Relaxed structures from a DFT study of these cases:
- the H-O pair (interstitial H and interstitial O) in Ru (P63/mmc); 96-site supercell
- interstitial H in Ru (P63/mmc); 96-site supercell
- interstitial O in Ru (P63/mmc); 96-site supercell

They can include metastable forms, forms that only their symmetry keeps from distorting, and reference structures, such as a clean host or a free molecule. Many lattices were held, and may come from another functional. Learned potentials proposed many of the starting structures, and made any amorphous part.

A supercell with interstitial H and interstitial O (1 H, 1 O and 96 Ru atoms), relaxed in r2SCAN:
98
Lattice="10.8325 0 0 -5.4162 9.3812 0 0 0 12.8055" pbc="T T T"
Ru 5.403 1.377 0.931
Ru 3.883 4.012 0.93
Ru 6.926 4.013 0.931
Ru 8.157 1.545 1.018
Ru 0.003 1.566 1.065
Ru 2.708 1.561 1.063
Ru -1.348 3.908 1.056
Ru 1.346 3.899 1.065
Ru -2.714 6.262 1.063
Ru -0.002 6.256 1.07
Ru 2.713 6.266 1.065
Ru 5.419 6.255 1.063
Ru -4.06 8.598 1.068
Ru -1.364 8.6 1.063
Ru 1.358 8.594 1.056
Ru 4.062 8.596 1.065
O 5.387 3.144 1.694
H 7.082 2.166 2.298
Ru 1.357 0.785 3.198
Ru 4.06 0.773 3.225
Ru 9.488 0.776 3.202
Ru 0.002 3.132 3.201
Ru 2.706 3.134 3.224
Ru -1.357 5.467 3.2
Ru 1.358 5.47 3.198
Ru 4.055 5.47 3.224
Ru 6.777 5.479 3.225
Ru -2.704 7.815 3.199
Ru 0.003 7.823 3.2
Ru 2.705 7.814 3.201
Ru 5.415 7.813 3.198
Ru 6.751 0.723 3.255
Ru 8.166 3.173 3.255
Ru 5.403 3.135 3.582
Ru 0.001 1.561 5.332
Ru 2.701 1.559 5.344
Ru 8.136 1.557 5.348
Ru 1.354 3.906 5.339
Ru -2.709 6.257 5.34
Ru 0 6.254 5.325
Ru 2.711 6.256 5.339
Ru 5.417 6.263 5.344
Ru -4.063 8.6 5.33
Ru -1.357 8.598 5.34
Ru 4.065 8.599 5.332
Ru 5.412 1.496 5.421
Ru -1.345 3.912 5.355
Ru 4.001 3.944 5.418
Ru 6.827 3.947 5.421
Ru 1.356 8.59 5.355
Ru 1.351 0.78 7.471
Ru 4.049 0.772 7.483
Ru 6.781 0.772 7.484
Ru 9.483 0.779 7.469
Ru 0.002 3.125 7.47
Ru 2.695 3.122 7.483
Ru 5.415 3.128 7.481
Ru 8.138 3.123 7.484
Ru -1.352 5.475 7.464
Ru 1.353 5.473 7.461
Ru 4.06 5.487 7.483
Ru 6.772 5.488 7.483
Ru -2.71 7.819 7.47
Ru -0.002 7.814 7.464
Ru 2.711 7.817 7.47
Ru 5.416 7.822 7.471
Ru 0.001 1.563 9.601
Ru 2.701 1.559 9.595
Ru 5.414 1.557 9.601
Ru 8.132 1.559 9.594
Ru -1.345 3.913 9.598
Ru 1.345 3.913 9.598
Ru 4.055 3.913 9.601
Ru 6.775 3.914 9.601
Ru -2.702 6.26 9.599
Ru 0 6.254 9.595
Ru 2.7 6.26 9.598
Ru 5.417 6.263 9.595
Ru -4.064 8.6 9.603
Ru -1.356 8.591 9.599
Ru 1.355 8.589 9.598
Ru 4.063 8.599 9.601
Ru 1.353 0.782 11.729
Ru 4.037 0.764 11.702
Ru 6.79 0.761 11.696
Ru 9.487 0.777 11.719
Ru 0 3.129 11.732
Ru 2.676 3.115 11.7
Ru 5.412 3.129 11.698
Ru 8.152 3.121 11.696
Ru -1.346 5.479 11.728
Ru 1.346 5.477 11.731
Ru 4.057 5.506 11.7
Ru 6.773 5.503 11.702
Ru -2.71 7.818 11.734
Ru -0.002 7.807 11.728
Ru 2.707 7.817 11.732
Ru 5.415 7.819 11.729

A supercell with interstitial H and interstitial O (1 H, 1 O and 96 Ru atoms), relaxed in r2SCAN:
98
Lattice="10.8325 0 0 -5.4162 9.3812 0 0 0 12.8055" pbc="T T T"
O 5.402 3.135 0.414
Ru 8.149 1.549 1.048
Ru 0 1.567 1.066
Ru 2.703 1.561 1.071
Ru -1.347 3.907 1.066
Ru 1.349 3.899 1.072
Ru -2.712 6.268 1.071
Ru -0.001 6.255 1.065
Ru 2.714 6.263 1.072
Ru 5.416 6.259 1.071
Ru -4.061 8.599 1.066
Ru -1.368 8.596 1.071
Ru 1.359 8.594 1.066
Ru 4.059 8.598 1.066
Ru 5.395 1.37 1.17
Ru 3.895 4.006 1.191
Ru 6.927 4.024 1.17
H 6.817 2.319 2.233
Ru 1.353 0.782 3.21
Ru 4.034 0.759 3.236
Ru 9.488 0.776 3.213
Ru 0 3.129 3.206
Ru 2.683 3.116 3.238
Ru -1.345 5.476 3.211
Ru 1.347 5.477 3.21
Ru 4.059 5.5 3.238
Ru 6.776 5.508 3.236
Ru -2.709 7.818 3.207
Ru 0.002 7.808 3.211
Ru 2.706 7.816 3.206
Ru 5.416 7.818 3.21
Ru 6.792 0.729 3.259
Ru 5.391 3.141 3.255
Ru 8.18 3.135 3.259
Ru 0.003 1.562 5.337
Ru 2.702 1.558 5.344
Ru 5.412 1.553 5.344
Ru 8.137 1.556 5.345
Ru 1.347 3.911 5.342
Ru 4.054 3.914 5.345
Ru 6.777 3.917 5.344
Ru -2.7 6.26 5.343
Ru 0.001 6.254 5.345
Ru 2.703 6.259 5.342
Ru 5.418 6.262 5.344
Ru -4.062 8.599 5.337
Ru -1.355 8.589 5.343
Ru 4.065 8.598 5.337
Ru -1.34 3.915 5.35
Ru 1.356 8.584 5.35
Ru 1.352 0.78 7.47
Ru 4.05 0.772 7.458
Ru 6.783 0.771 7.458
Ru 9.484 0.779 7.468
Ru 0.001 3.125 7.471
Ru 2.694 3.121 7.458
Ru 5.416 3.127 7.461
Ru 8.14 3.121 7.458
Ru -1.351 5.474 7.479
Ru 1.352 5.473 7.478
Ru 4.06 5.488 7.458
Ru 6.773 5.488 7.458
Ru -2.709 7.818 7.472
Ru 0 7.814 7.479
Ru 2.71 7.817 7.471
Ru 5.417 7.821 7.47
Ru 5.416 1.491 9.522
Ru 3.998 3.946 9.52
Ru 6.833 3.946 9.522
Ru 0 1.562 9.609
Ru 2.701 1.56 9.596
Ru 8.132 1.559 9.594
Ru -1.353 3.907 9.602
Ru 1.352 3.908 9.601
Ru -2.711 6.257 9.603
Ru 0 6.254 9.616
Ru 2.708 6.257 9.601
Ru 5.416 6.262 9.596
Ru -4.064 8.601 9.61
Ru -1.358 8.6 9.603
Ru 1.356 8.599 9.602
Ru 4.064 8.6 9.609
Ru 5.412 3.129 11.349
Ru 1.357 0.785 11.741
Ru 4.064 0.773 11.718
Ru 6.767 0.77 11.711
Ru 9.478 0.782 11.736
Ru 0 3.132 11.739
Ru 2.7 3.136 11.715
Ru 8.133 3.135 11.711
Ru -1.359 5.472 11.742
Ru 1.357 5.471 11.743
Ru 4.05 5.475 11.715
Ru 6.779 5.476 11.718
Ru -2.707 7.817 11.74
Ru -0.002 7.822 11.742
Ru 2.704 7.815 11.739
Ru 5.415 7.814 11.741

A supercell with interstitial H and interstitial O (1 H, 1 O and 96 Ru atoms), relaxed in r2SCAN:
98
Lattice="10.8325 0 0 -5.4162 9.3812 0 0 0 12.8055" pbc="T T T"
Ru -1.349 3.912 0.685
Ru 5.385 1.545 1.045
Ru 8.149 1.546 1.024
Ru 0.006 1.559 1.044
Ru 1.359 3.9 1.045
Ru 6.767 3.939 1.024
Ru -2.709 6.261 1.044
Ru -0.005 6.263 1.045
Ru 2.705 1.565 1.07
Ru 4.053 3.909 1.065
Ru 2.705 6.252 1.07
Ru 5.42 6.251 1.069
Ru -4.06 8.601 1.068
Ru -1.355 8.596 1.07
Ru 1.35 8.591 1.065
Ru 4.062 8.605 1.069
H 6.752 2.335 2.055
O -1.338 3.918 2.559
Ru 6.78 0.75 3.228
Ru 1.35 0.775 3.205
Ru 4.056 0.778 3.205
Ru 9.486 0.771 3.212
Ru 2.712 3.136 3.204
Ru 5.394 3.151 3.228
Ru 1.357 5.474 3.206
Ru 4.061 5.469 3.201
Ru 6.765 5.484 3.212
Ru -2.716 7.818 3.205
Ru 0.01 7.817 3.204
Ru 2.705 7.819 3.201
Ru 5.418 7.819 3.199
Ru 0.162 3.032 3.331
Ru -1.356 5.661 3.331
Ru 7.992 3.051 3.355
Ru 2.716 1.56 5.345
Ru 5.406 1.558 5.348
Ru 4.061 3.911 5.343
Ru 2.71 6.255 5.344
Ru 5.415 6.257 5.346
Ru -4.061 8.6 5.34
Ru -1.353 8.608 5.345
Ru 1.355 8.597 5.343
Ru 4.065 8.597 5.346
Ru 0.006 1.533 5.371
Ru 8.127 1.53 5.377
Ru -1.349 3.912 5.38
Ru 1.383 3.92 5.371
Ru 6.743 3.927 5.377
Ru -2.732 6.275 5.371
Ru 0.024 6.273 5.371
Ru 1.362 0.776 7.477
Ru 4.063 0.782 7.479
Ru 6.763 0.775 7.477
Ru 9.48 0.773 7.479
Ru 0.008 3.123 7.474
Ru 2.717 3.125 7.476
Ru 5.407 3.124 7.477
Ru 8.119 3.124 7.473
Ru -1.353 5.481 7.474
Ru 1.362 5.477 7.478
Ru 4.062 5.474 7.471
Ru 6.764 5.478 7.479
Ru -2.709 7.827 7.477
Ru 0.002 7.826 7.476
Ru 2.709 7.817 7.471
Ru 5.417 7.818 7.472
Ru 0.003 1.548 9.591
Ru 8.122 1.548 9.59
Ru 2.709 1.563 9.612
Ru 5.413 1.562 9.611
Ru -1.354 3.909 9.595
Ru 1.367 3.914 9.591
Ru 4.061 3.91 9.605
Ru 6.756 3.915 9.59
Ru -2.72 6.264 9.591
Ru 0.011 6.263 9.591
Ru 2.711 6.256 9.602
Ru 5.412 6.257 9.603
Ru -4.063 8.599 9.607
Ru -1.355 8.601 9.612
Ru 1.355 8.598 9.605
Ru 4.062 8.594 9.603
Ru 1.352 0.78 11.736
Ru 4.057 0.779 11.741
Ru 6.771 0.774 11.73
Ru 9.482 0.771 11.722
Ru 0.06 3.091 11.656
Ru 2.707 3.129 11.735
Ru 5.41 3.131 11.73
Ru 8.066 3.094 11.651
Ru -1.355 5.542 11.656
Ru 1.36 5.476 11.73
Ru 4.06 5.474 11.742
Ru 6.762 5.481 11.722
Ru -2.711 7.817 11.736
Ru 0.001 7.816 11.735
Ru 2.708 7.815 11.742
Ru 5.413 7.816 11.743

A supercell with interstitial H and interstitial O (1 H, 1 O and 96 Ru atoms), relaxed in r2SCAN:
98
Lattice="10.8325 0 0 -5.4162 9.3812 0 0 0 12.8055" pbc="T T T"
Ru 8.153 1.544 1.04
Ru 6.768 3.942 1.041
Ru 0.003 1.561 1.063
Ru 2.715 1.57 1.089
Ru 5.383 1.555 1.067
Ru -1.346 3.917 1.06
Ru 1.358 3.909 1.067
Ru 4.055 3.909 1.06
Ru -2.718 6.253 1.088
Ru 0.009 6.253 1.091
Ru 2.705 6.257 1.066
Ru 5.423 6.257 1.064
Ru -4.067 8.593 1.089
Ru 1.359 8.583 1.086
Ru 4.064 8.597 1.064
Ru -1.352 8.599 1.446
H 6.776 2.34 2.118
Ru 1.348 0.786 3.209
Ru 6.776 0.753 3.232
Ru 9.487 0.778 3.2
Ru -0.002 3.127 3.197
Ru 2.708 3.127 3.205
Ru 5.389 3.142 3.225
Ru 8.154 3.14 3.217
Ru -1.354 5.462 3.21
Ru 1.354 5.469 3.206
Ru 4.063 5.47 3.192
Ru 6.773 5.478 3.208
Ru 2.709 7.82 3.205
Ru 5.416 7.819 3.204
Ru 4.055 0.846 3.287
Ru -2.767 7.783 3.282
Ru 0.063 7.78 3.284
Ru -0.003 1.565 5.337
Ru 8.132 1.562 5.34
Ru -1.351 3.906 5.341
Ru 1.353 3.907 5.335
Ru 4.059 3.913 5.334
Ru 6.771 3.912 5.338
Ru -2.711 6.241 5.35
Ru 0.002 6.239 5.349
Ru 2.71 6.253 5.329
Ru 5.415 6.254 5.329
Ru -4.076 8.604 5.349
Ru -1.355 8.598 5.347
Ru 4.064 8.599 5.335
Ru 2.695 1.572 5.35
Ru 5.423 1.57 5.354
Ru 1.367 8.599 5.355
Ru 1.346 0.786 7.462
Ru 4.06 0.789 7.468
Ru 6.776 0.785 7.462
Ru 9.478 0.782 7.467
Ru -0.001 3.127 7.468
Ru 2.706 3.138 7.465
Ru 5.416 3.137 7.464
Ru 8.125 3.127 7.468
Ru -1.355 5.465 7.462
Ru 1.36 5.467 7.465
Ru 4.061 5.473 7.462
Ru 6.762 5.468 7.464
Ru -2.715 7.815 7.468
Ru 0.005 7.814 7.469
Ru 2.716 7.814 7.465
Ru 5.408 7.815 7.465
Ru -0.002 1.565 9.595
Ru 2.683 1.583 9.569
Ru 5.438 1.582 9.567
Ru 8.126 1.564 9.593
Ru -1.354 3.909 9.595
Ru 1.353 3.91 9.6
Ru 4.061 3.919 9.596
Ru 6.769 3.911 9.598
Ru -2.713 6.226 9.569
Ru 0.003 6.225 9.569
Ru 2.715 6.25 9.596
Ru 5.408 6.251 9.596
Ru -4.091 8.612 9.57
Ru -1.356 8.6 9.568
Ru 1.381 8.611 9.569
Ru 4.062 8.6 9.6
Ru 4.062 0.966 11.609
Ru -2.869 7.727 11.612
Ru 0.163 7.724 11.611
Ru 1.35 0.785 11.733
Ru 6.773 0.78 11.727
Ru 9.483 0.777 11.732
Ru 0.004 3.13 11.738
Ru 2.699 3.127 11.734
Ru 5.42 3.129 11.728
Ru 8.127 3.132 11.732
Ru -1.353 5.47 11.733
Ru 1.349 5.466 11.737
Ru 4.061 5.474 11.74
Ru 6.776 5.47 11.728
Ru 2.712 7.826 11.734
Ru 5.413 7.826 11.735
O -1.352 8.598 12.376

A supercell with interstitial H and interstitial O (1 H, 1 O and 96 Ru atoms), relaxed in r2SCAN:
98
Lattice="10.8325 0 0 -5.4162 9.3812 0 0 0 12.8055" pbc="T T T"
Ru -1.352 8.598 0.686
Ru 8.151 1.545 1.047
Ru 2.714 1.57 1.043
Ru 5.382 1.556 1.02
Ru 6.767 3.943 1.049
Ru -2.718 6.253 1.044
Ru 0.01 6.253 1.045
Ru -4.067 8.594 1.045
Ru 1.36 8.583 1.04
Ru 0.002 1.561 1.071
Ru -1.347 3.917 1.066
Ru 1.357 3.909 1.071
Ru 4.054 3.91 1.065
Ru 2.705 6.257 1.07
Ru 5.423 6.258 1.069
Ru 4.064 8.597 1.069
H 6.76 2.331 2.117
O -1.349 8.601 2.563
Ru 1.348 0.788 3.206
Ru 6.772 0.752 3.23
Ru 9.485 0.775 3.206
Ru -0.001 3.13 3.203
Ru 2.701 3.126 3.206
Ru 5.393 3.142 3.229
Ru 8.148 3.144 3.223
Ru -1.355 5.467 3.206
Ru 1.349 5.465 3.206
Ru 4.061 5.472 3.198
Ru 6.776 5.476 3.209
Ru 2.711 7.826 3.205
Ru 5.413 7.826 3.204
Ru 4.052 0.964 3.334
Ru -2.867 7.729 3.326
Ru 0.163 7.721 3.329
Ru -0.002 1.564 5.348
Ru 1.354 3.908 5.341
Ru 4.058 3.921 5.349
Ru 6.769 3.914 5.344
Ru 2.717 6.25 5.344
Ru 5.408 6.251 5.344
Ru 4.064 8.599 5.34
Ru 2.682 1.582 5.372
Ru 5.434 1.578 5.376
Ru 8.129 1.562 5.35
Ru -1.352 3.909 5.351
Ru -2.712 6.227 5.37
Ru 0.003 6.224 5.371
Ru -4.09 8.612 5.369
Ru -1.355 8.598 5.375
Ru 1.382 8.607 5.375
Ru 1.347 0.785 7.48
Ru 4.06 0.789 7.472
Ru 6.777 0.784 7.478
Ru 9.478 0.782 7.472
Ru 0 3.127 7.474
Ru 2.706 3.137 7.476
Ru 5.416 3.137 7.475
Ru 8.125 3.127 7.473
Ru -1.354 5.464 7.479
Ru 1.362 5.466 7.475
Ru 4.063 5.473 7.479
Ru 6.764 5.468 7.474
Ru -2.715 7.814 7.473
Ru 0.007 7.813 7.473
Ru 2.717 7.814 7.475
Ru 5.408 7.815 7.475
Ru -0.003 1.566 9.605
Ru 2.696 1.573 9.592
Ru 5.427 1.572 9.59
Ru 8.129 1.565 9.603
Ru -1.354 3.905 9.605
Ru 1.353 3.908 9.606
Ru 4.062 3.911 9.612
Ru 6.771 3.91 9.604
Ru -2.71 6.24 9.591
Ru 0.003 6.239 9.591
Ru 2.71 6.253 9.612
Ru 5.415 6.254 9.612
Ru -4.076 8.605 9.592
Ru -1.354 8.599 9.593
Ru 1.368 8.603 9.591
Ru 4.063 8.6 9.605
Ru 1.348 0.786 11.731
Ru 4.06 0.849 11.651
Ru 6.777 0.78 11.724
Ru 9.483 0.781 11.738
Ru 0 3.127 11.744
Ru 2.705 3.128 11.735
Ru 5.414 3.13 11.73
Ru 8.13 3.129 11.739
Ru -1.352 5.465 11.729
Ru 1.354 5.469 11.736
Ru 4.062 5.473 11.748
Ru 6.772 5.473 11.73
Ru -2.767 7.783 11.657
Ru 0.061 7.78 11.656
Ru 2.71 7.818 11.734
Ru 5.416 7.82 11.736

A supercell with interstitial H and interstitial O (1 H, 1 O and 96 Ru atoms), relaxed in r2SCAN:
98
Lattice="10.8325 0 0 -5.4162 9.3812 0 0 0 12.8055" pbc="T T T"
O 4.022 0.759 0.412
Ru 8.146 1.54 1.048
Ru 6.761 3.94 1.048
Ru -0.005 1.555 1.07
Ru -1.345 3.914 1.059
Ru 1.359 3.918 1.071
Ru 4.057 3.919 1.067
Ru -2.718 6.254 1.07
Ru 0.01 6.253 1.071
Ru 2.706 6.253 1.067
Ru 5.42 6.253 1.066
Ru -4.065 8.598 1.072
Ru 1.36 8.59 1.067
Ru 4.063 8.603 1.066
Ru 5.536 1.633 1.158
Ru 2.541 1.661 1.196
Ru -1.354 8.406 1.196
H 6.856 2.395 2.227
Ru 1.326 0.772 3.238
Ru 4.055 0.777 3.24
Ru 9.486 0.777 3.209
Ru -0.005 3.133 3.211
Ru 2.708 3.159 3.237
Ru 8.177 3.158 3.24
Ru -1.351 5.465 3.211
Ru 1.355 5.473 3.207
Ru 4.064 5.475 3.211
Ru 6.77 5.481 3.209
Ru -2.731 7.799 3.238
Ru 0.028 7.802 3.237
Ru 2.711 7.818 3.211
Ru 5.416 7.817 3.211
Ru 6.794 0.74 3.251
Ru 5.392 3.168 3.251
Ru -0.007 1.567 5.344
Ru 2.702 1.567 5.339
Ru 5.419 1.565 5.344
Ru 8.137 1.564 5.348
Ru 1.35 3.915 5.342
Ru 4.063 3.919 5.346
Ru 6.777 3.92 5.348
Ru -2.709 6.247 5.344
Ru 0.003 6.247 5.342
Ru 2.71 6.255 5.338
Ru 5.417 6.256 5.339
Ru -4.068 8.596 5.345
Ru -1.354 8.592 5.339
Ru 1.363 8.595 5.346
Ru 4.065 8.599 5.339
Ru -1.345 3.914 5.357
Ru 1.34 0.776 7.458
Ru 4.062 0.781 7.461
Ru 6.784 0.775 7.458
Ru 9.479 0.78 7.471
Ru 0 3.128 7.48
Ru 2.706 3.143 7.457
Ru 5.417 3.142 7.458
Ru 8.127 3.129 7.478
Ru -1.353 5.472 7.48
Ru 1.355 5.473 7.471
Ru 4.062 5.476 7.469
Ru 6.769 5.473 7.471
Ru -2.72 7.808 7.458
Ru 0.012 7.808 7.457
Ru 2.711 7.816 7.469
Ru 5.413 7.816 7.471
Ru 2.644 1.6 9.52
Ru 5.48 1.6 9.522
Ru -1.355 8.526 9.52
Ru -0.002 1.561 9.602
Ru 8.125 1.56 9.601
Ru -1.355 3.908 9.615
Ru 1.355 3.911 9.601
Ru 4.061 3.916 9.596
Ru 6.767 3.911 9.601
Ru -2.712 6.254 9.602
Ru 0.002 6.254 9.601
Ru 2.708 6.254 9.609
Ru 5.414 6.255 9.61
Ru -4.07 8.595 9.596
Ru 1.359 8.594 9.596
Ru 4.062 8.597 9.61
Ru 4.058 0.779 11.347
Ru 1.347 0.79 11.715
Ru 6.775 0.783 11.715
Ru 9.48 0.784 11.737
Ru 0.005 3.124 11.74
Ru 2.697 3.128 11.717
Ru 5.419 3.13 11.715
Ru 8.122 3.126 11.738
Ru -1.354 5.478 11.74
Ru 1.351 5.47 11.74
Ru 4.06 5.469 11.739
Ru 6.773 5.472 11.737
Ru -2.705 7.807 11.715
Ru -0.005 7.808 11.717
Ru 2.704 7.818 11.739
Ru 5.419 7.819 11.742
